Computed values

* ordered SnS₀.₅Se₀.₅ in Pmn2₁, orthorhombic, +1% [001] uniaxial strain, lateral dimensions fixed: rev-vdW-DF2 theoretical minimum direct energy gap 0.869 eV
* CaCH2O3Cl in C2/m, -1.5% biaxial strain in the (001) plane, other dimensions held: DFT-PBEsol theoretical E_g 3.5 eV
* W2TeO9 in Cmmm, +3% shear strain between [100] and [001]: PET-OMat-S (machine-learned potential) energy relative to the unstrained structure 2.588 meV per atom, shear stress σ_s 1.794 GPa
* ThCo2 in P6/mmm: DFT-PBEsol (remark: doubtful: the average over energy may be far from the value at the Fermi level itself, and can even change the other way) D(E) averaged from about 0.2 eV below to about 0.2 eV above E_F 1.176 states/eV per atom